MACE-MPA-0 (machine-learned potential) predicts that a neutral sodium vacancy (VNa) (site 2 of 2) in Na3MoCl6 (space group P-31c) (40-atom cell, from the pure elements) has a defect formation enthalpy ΔH_f of 2.57 eV.
r2SCAN+D3(BJ) predicts that a neutral oxygen vacancy (VO) (next to 2 Ti and 1 Zr) in ZrTi2GeO8 (space group C222) (72-atom cell, from the pure elements) has a defect formation enthalpy ΔH_f of 5.88 eV.